Simulation summary

half-Heusler ZrNiGe in F-43m was studied in MS2, where its hole mass (harmonic mean over directions) equals 0.576 m_e.

Within r2SCAN, Rb2PbAs2 in Ibam, No. 72 is found to have a formation energy of -0.42 eV per atom.

Within PBEsol, Mn2OSe in I-42d, No. 122 (using the Zn2OSe cell parameters) is found to have a density of states within about 0.2 eV of the Fermi level of 0.832 states/eV per atom, a spin polarisation near the Fermi level of 15.67 % and a largest spin moment on one atom of 3.610 μB.

Within MS2, GeSiCSn in P3m1, No. 156 (at p = 10 GPa) is found to have a density of states within about 0.2 eV of the Fermi level of 0.026 states/eV per atom.

Within PET-OMat-S (machine-learned potential), Ru4PtAl5 in P4/mmm, No. 123 is found to have a shear modulus (Hill average) of 93.26 GPa, a Young's modulus (Hill average) of 241.0 GPa, an elastic constant C11 of 281.0 GPa, an elastic constant C12 of 157.9 GPa, an elastic constant C13 of 137.9 GPa and an elastic constant C33 of 307.2 GPa.

Within AFQMC, tetragonal BaO2 in I4/mmm is found to have a cohesive energy of 4.564 eV/atom.

Within HSE06, Mg2Y2Au2AgZn in P-4m2, No. 115 is found to have a density of states within about 0.2 eV of the Fermi level of 0.508 states/eV per atom.

Within PBEsol, chalcopyrite CdSnP2 in I-42d is found to have a bulk modulus of 65 GPa.

ordered Na1.5Rb0.5AgBi in Pm, No. 6 was studied in PBEsol, where its bulk modulus equals 21 GPa.

Within LAK, Ru2Si in Fm-3m is found to have a volume of 15.0 Å³ per atom.

Within rSCAN, AgSeF6 in Fm-3m, No. 225 is found to have a density of states within about 0.2 eV of the Fermi level of 0.154 states/eV per atom.

VCuAl in I4mm, No. 107 was studied in r2SCAN, where its density equals 5.995 g/cm³, its mean distance to the nearest neighbour equals 2.567 Å, its lattice constant a equals 2.712 Å, its lattice constant c equals 10.65 Å and its mean distance from the V site to its 12 nearest neighbours equals 2.670 Å.